Computed values

Within r2SCAN+rVV10, BaSb$_{2}$F$_{12}$ in P$\bar{1}$, no. 2 is found to have a hole eff. mass (18° from a) of 12 mₑ and a hole mass 22° off the (010) normal of 31 mₑ.